DFT results

Crystal; System; Functional; Remark; Result
amorphous Ga-Zn oxide (Ga:Zn = 1:1); "O atom (bonded to 1 Ga and 3 Zn; 2.89 Å from the defect) at an O vacancy holding one H (charge +1; as H on metal; the missing O was bonded to 3 Ga; nearest metals Ga at 1.7 Å, Ga at 2.0 Å, Ga at 2.7 Å, Zn at 3.2 Å and Zn at 3.2 Å)"; HSE06 on r²SCAN geometries; "such values missed their lab check; a learned potential made the glass"; ¹⁷O NMR quadrupolar coupling parameter C_Q 3.01 MHz
organosilicate glass (SiCOH) with CH2 as a quarter of its bridges (modelled as Si32C16O48H32); reaction Si-C + HCl → Si-Cl + H-C of one molecule with one Si-C bond, at one 1.87 Å bond picked for a low transition state, with the attacked Si bonded to 2 O and 2 C, and the leaving C to 2 H and 2 Si at angles of 108°, 108° and 120° to the bond, with the molecule beside it, before it reacts; r²SCAN+rVV10; the glass is a bond-switching model; "leaving-group distance d(Si–C_lg) at the attacked Si 1.87 angstrom; distance between the attacked Si and the Cl of the molecule 4.11 angstrom; d(Cl_molecule–H_transferred) 1.34 angstrom; C(leaving)–H(transferred) distance 4.47 angstrom"
planar-constrained hexagonal h-Al0.67Sc0.33N with 8.33% of the cations replaced by Ga; epitaxial constraint: wurtzite-phase (0001), biaxial strain 0%, single quasirandom configuration, Al28Sc16Ga4N48; PBEsol; not checked against measurements; "unit-cell edge length a 3.271 angstrom; c 4.502 angstrom"
vapor-phase conversion of MoCl5 and SiH2I2 into MoCl4I and SiH2ClI by exchange of ligands; -; ωB97M-V//ωB97X-D3(BJ); not checked against measurements; "ΔH of reaction at 298 K -23.1 kJ mol⁻¹; reaction Gibbs free energy (T = 100 °C, p = 1 bar) -25.1 kJ mol⁻¹; reaction Gibbs free energy (T = 200 °C, p = 1 bar) -25.6 kJ mol⁻¹; reaction Gibbs free energy (T = 300 °C, p = 1 bar) -26.0 kJ mol⁻¹; reaction Gibbs free energy (T = 400 °C, p = 1 bar) -26.3 kJ mol⁻¹"